Computed values

Formula	Case	Theory	Remark	Result
antiparallel bilayer of GaS sliding from AbbA BaaB to AbbA CbbC stacking	sites labeled bottom to top, uppercase for anions and lowercase for cations	LDA	not checked against measurements; the LDA lacks long-range dispersion	interlayer binding energy (in AbbA BaaB stacking) 8.48 meV/Å²
bilayer WSe$_2$ on monolayer MoSe$_2$ with the bottom-to-top stacking sequence AbA/BaB/AcA	stacking notation starts at the bottom, capitals mark anions, common in-plane lattice imposed on the layers	LDA	not checked against measurements; the LDA lacks long-range dispersion	interlayer binding energy E$_b$ per interface 12.98 meV Å⁻²